rVV10 run on HfZrSn2S8 [P2/m], neutral Cu interstitial, 24-atom cell (remark: doubtful) finished: net spin moment of the cell = 0.350 μB, largest spin moment on one atom = 0.032 μB
r2SCAN+D3(BJ)-ATM run on ordered In₀.₆₂₅Ga₀.₃₇₅As [Pm], neutral Va_As center (site 5 of 8), 32-atom supercell (remark: doubtful) finished: net spin moment of the cell = 0.481 μB, largest spin moment on one atom = 0.056 μB